DFT-PBEsol predicts that a Fe interstitial (Fe_i) in beta-SiC (charge state +2) has a distance from Fe to Si (the 4 nearest Si) of 2.09 Å, a stretching force constant between Fe and Si (the 4 nearest Si) of 14.2 eV/Å², a distance from Fe to C (the 6 nearest C) of 2.15 Å and a stretching force constant between Fe and C (the 6 nearest C) of 4.6 eV/Å².